{"compound": "trigonal ordered In₁.₇₅Al₀.₂₅NP", "space_group": "P3m1", "method": "GGA-PBEsol", "E_form [eV per atom]": 0.02}
{"compound": "TaMoCo2", "space_group": "Pmmm", "method": "r²SCAN", "E_form [eV per atom]": 0.10}
{"compound": "tetragonal CsTaAs₂", "space_group": "I4̄2d", "method": "PET-MAD-S 1.6 (machine-learned potential)", "remark": "doubtful: it relaxed to a cell whose proportions differ from the given one's by over 8%", "E_form [eV per atom]": -0.40}
{"compound": "triclinic CdGaAlSTe₂Se", "space_group": "P1", "method": "TM", "E_form [eV per atom]": -0.55}
{"compound": "TiHf3", "space_group": "P4/mmm", "method": "vdW-DF3-opt1", "E_form [eV per atom]": 0.14}
{"compound": "trigonal Ta₃Ti₃CN₂", "space_group": "P3m1", "method": "PET-OMAD-S (machine-learned potential)", "E_form [eV per atom]": -1.08}
{"compound": "orthorhombic ordered Zr₀.₅Ti₀.₅Si₂", "space_group": "Amm2", "method": "DFT-LDA", "remark": "doubtful: it includes the strain energy of another functional's geometry", "E_form [eV per atom]": -0.70}
{"compound": "cubic Nb₃Au", "space_group": "Pm3̄n", "method": "WC", "E_form [eV per atom]": -0.13}
{"compound": "orthorhombic AlBNP", "space_group": "Pmc2₁", "method": "DFT-LDA", "remark": "doubtful: it includes the strain energy of another functional's geometry", "E_form [eV per atom]": -0.74}
{"compound": "Na3LuBr6", "space_group": "R3", "method": "SevenNet-l3i5 (machine-learned potential)", "E_form [eV per atom]": -1.78}
{"compound": "trigonal WV₅N₃", "space_group": "P3m1", "method": "r²SCAN+SOC", "E_form [eV per atom]": -0.81}
{"compound": "RuPtGaGe", "space_group": "F-43m", "method": "r²SCAN", "E_form [eV per atom]": -0.18}
{"compound": "rhombohedral MoTe₃S₈", "space_group": "R3̄m", "method": "rev-vdW-DF2", "remark": "doubtful: it includes the strain energy of another functional's geometry", "E_form [eV per atom]": -0.17}
{"compound": "cubic TiRuRhMg", "space_group": "F4̄3m", "method": "r²SCAN", "E_form [eV per atom]": -0.60}
{"compound": "monoclinic In₂Ge₂ScGaSe₆", "space_group": "C2", "method": "GGA-PBEsol", "E_form [eV per atom]": -0.58}
{"compound": "tetragonal CaAgCu", "space_group": "P4/nmm", "method": "MACE-MPA-0 (machine-learned potential)", "E_form [eV per atom]": -0.13}
{"compound": "trigonal YSc₃C₂Te₂", "space_group": "P3m1", "method": "HSE", "remark": "doubtful: it includes the strain energy of another functional's geometry", "E_form [eV per atom]": -1.03}
{"compound": "monoclinic HfTeSe", "space_group": "C2/m", "method": "MS2", "remark": "doubtful: it includes the strain energy of another functional's geometry", "E_form [eV per atom]": -1.09}
{"compound": "orthorhombic MgCd₂S₂Se", "space_group": "Imm2", "method": "DFT-LDA", "E_form [eV per atom]": -0.89}
{"compound": "rhombohedral AgBr₃", "space_group": "R3̄m", "method": "DFT-LDA", "remark": "doubtful: it relaxed to a cell whose proportions differ from the given one's by over 8%", "E_form [eV per atom]": -0.45}
{"compound": "tetragonal Nb₄CoIr₃", "space_group": "I4/mmm", "method": "MACE-MPA-0 (machine-learned potential)", "E_form [eV per atom]": -0.39}
{"compound": "monoclinic ordered CdI₀.₅Cl₁.₅", "space_group": "Cm", "method": "r²SCAN", "remark": "doubtful: it includes the strain energy of another functional's geometry", "E_form [eV per atom]": -1.23}
{"compound": "orthorhombic ZrSbSe", "space_group": "Immm", "method": "r²SCAN", "E_form [eV per atom]": -1.08}
{"compound": "trigonal Ba₂Ni₂Pt", "space_group": "P3̄m1", "method": "r²SCAN", "E_form [eV per atom]": -0.31}
{"compound": "hexagonal HfZrGeN", "space_group": "P6̄m2", "method": "r²SCAN", "E_form [eV per atom]": -1.24}
{"compound": "A15 Mo₃Al", "method": "r²SCAN", "E_form [eV per atom]": -0.26}
{"compound": "tetragonal MnAlSn", "space_group": "I4mm", "method": "HSE", "remark": "doubtful: the cells may be in different spin or electronic states, so their differences needn't come from the stated change", "E_form [eV per atom]": 0.58}
{"compound": "rhombohedral Pb₃SiO₈", "space_group": "R3̄", "method": "r²SCAN", "E_form [eV per atom]": -1.29}
{"compound": "YTaN2O", "space_group": "Pmc21", "method": "HSE", "E_form [eV per atom]": -2.05}
{"compound": "hexagonal ordered Ta₀.₅Nb₀.₅N", "space_group": "P6̄2m", "method": "GGA-PBEsol", "E_form [eV per atom]": -1.33}
{"compound": "trigonal VMn₃Sn₂C₂", "space_group": "P3m1", "method": "PET-OMat-S (machine-learned potential)", "E_form [eV per atom]": -0.10}
{"compound": "rhombohedral LiYSe₂", "space_group": "R3m", "method": "SG4", "E_form [eV per atom]": -1.63}